DFT results

Compound & Theory & Remark & E$_a$ from the adsorbed reactant [eV] \\
\hline
elementary step Ru(CH$_2$CHCH$_2$)$_2$* + * → Ru(CH$_2$CHCH$_2$)(CH$_2$CHCH)* + H* on Ru(0001) & rev-vdW-DF2 & this method missed its lab check; the barrier may be far too high, as the path may not begin at the reactant's lowest pose & 0.43 \\